DFT results

| Compound | Symmetry | System | expt. | Method | Remark | Result |
|---|---|---|---|---|---|---|
| TiTa₂Al₉ | Fmmm, No. 69 | (001) in-plane biaxial strain of +1% | - | PET-OMat-S (machine-learned potential) | - | volume 16 Å³ per atom |
| copper tungsten sulfide | - | two-dimensional structure, +4% in-plane uniaxial strain perpendicular to the shortest lattice vector | - | DFT-PBEsol | - | calculated smallest direct gap 1.834 eV |
| ditungsten nitride | R3̄m, No. 166 | - | W2N (Fm-3m): formation enthalpy = -71.9 kJ/mol | LAK | doubtful: it includes the strain energy of another functional's geometry | formation energy 0.0 eV per atom |
| SnGe₂C | P6̄m2, No. 187 | - | - | PET-OMAD-S (machine-learned potential) | - | volume 19 Å³ per atom |